Formula	Space group	System	Method	Remark	Result
SrCu2Sn	R-3m	(11-20) surface, 8.9 Å film	r2SCAN-L	-	density of states within about 0.2 eV of the Fermi energy 0.340 states/eV per atom
Rh2Ni3	-	(0001) film, about 10 Å thick ({111} on the underlying cubic axes), with Pt for the outermost Ni	PBEsol	-	density of states within about 0.2 eV of the Fermi energy 1.527 states/eV per atom
BaMgCu	P4/nmm	(100) surface, 10.8 Å film	vdW-DF-C09	-	density of states within about 0.2 eV of the Fermi energy 0.753 states/eV per atom
Ta3NbV	C2/m	(010) surface, 6.8 Å film	HSE06	-	density of states within about 0.2 eV of the Fermi energy 0.980 states/eV per atom
Ge4 Pd2 Pt1	R-3m	(10-11)-oriented surface, 13.5 Å thick	r2SCAN+SOC	-	density of states within about 0.2 eV of the Fermi energy 0.360 states/eV per atom
Ag4Al5	P-1	(100) surface, 8.1 Å film	HSEsol	doubtful	density of states within about 0.2 eV of the Fermi energy 0.333 states/eV per atom
Ag2 Au5 In3	C2/c	(001)-oriented surface, 5.2 Å thick	SOGGA	doubtful	density of states within about 0.2 eV of the Fermi energy 0.336 states/eV per atom
Hf1 Mg1 Sb1	P4/nmm	(001)-oriented surface, 7.3 Å thick	r2SCAN+SOC	doubtful	density of states within about 0.2 eV of the Fermi energy 0.357 states/eV per atom
Co1 Fe2 Ni2 Pd1	-	film, in (100) orientation,, roughly 11 angstroms thick, using the ordered phase's crystallographic axes	r²SCAN	-	density of states within about 0.2 eV of the Fermi energy 0.779 states/eV per atom; electron spin polarization in an energy window around EF -65.30 %; largest local magnetic moment (spin contribution) 3.223 Bohr magnetons
N1 Nb1 Ta1	P2_1/m	-	HSE12	-	density of states within about 0.2 eV of the Fermi energy 0.278 states/eV per atom
Au1 Ca4 Pt1	-	film, in (001) orientation,, thickness ≈ 11 Å, indices referred to the ordered cell, Eu substituted for the outermost Ca	PBEsol	-	density of states within about 0.2 eV of the Fermi energy 0.749 states/eV per atom; electron spin polarization in an energy window around EF 16.71 %; largest local magnetic moment (spin contribution) 6.869 Bohr magnetons
Al1 Pd2 Sc4	R-3m	(0001)-oriented surface, 7.3 Å thick	WC	-	density of states within about 0.2 eV of the Fermi energy 0.831 states/eV per atom
Ge1 Pd5 Pt1 Si2	Amm2	(010)-oriented surface, 22.3 Å thick	r²SCAN	-	density of states within about 0.2 eV of the Fermi energy 0.205 states/eV per atom
Mo1 Te4 V1	Cm	-	r2SCAN+D3(BJ)	-	density of states within about 0.2 eV of the Fermi energy 0.418 states/eV per atom
HfTaGe	I4/mmm	(001) surface, 14.6 Å film	r2SCAN+D3(BJ)-ATM	-	density of states within about 0.2 eV of the Fermi energy 0.475 states/eV per atom
Y6Rh5Pd	Cmmm	(010) surface, 14.4 Å film	vdW-DF3-opt2	-	density of states within about 0.2 eV of the Fermi energy 0.562 states/eV per atom